Computed values

| crystal | space group | system | theory | result | experiment |
|---|---|---|---|---|---|
| MgCdSSe | Pm | (010) facet, film thickness 18.7 Å | r2SCAN meta-GGA | E_vac − E_CBM 3.90 eV | - |
| BaCuSn | C2/m | (010) facet, film thickness 4.4 Å | N12 | workfunction 2.19 eV | - |
| Ga6As5Sb | Cm | - | HSE06 hybrid DFT | calculated bandgap 0.75 eV | - |
| Fe3AlGe | R-3m | (10-11) surface, 16.8 Å film | GGA-PBEsol | net magnetization 0.97 Bohr magnetons per atom | - |
| Mg2Ir2LiZn3 | C222 | - | TM | average volume per atom 14.1 A^3/atom | - |
| AgInSe2 | R-3m | magnesium replacing indium (Mg_In), 1/7 substitution | HSE06 hybrid DFT | calculated widest gap in the density of states around EF 0.297 eV; calculated highest occupied to lowest unoccupied eigenvalue gap 0.000 eV | undoped AgInSe2 (chalcopyrite, I-42d): band gap = 1.24 eV (300 K) |
| Hf3TiC4 | Pmmm | neutral hafnium vacancy (V_Hf) (site 2 of 2), 32-atom simulation cell | r2SCAN meta-GGA | mean outward displacement of first-shell atoms from the defect site 0.079 angstrom; greatest distance moved by any host atom 0.101 angstrom | - |
| Pb2Sn4S3Se3 | P-3m1 | (10-10) surface, 10.8 Å film | HSE06 hybrid DFT | E_vac − E_CBM 4.11 eV | - |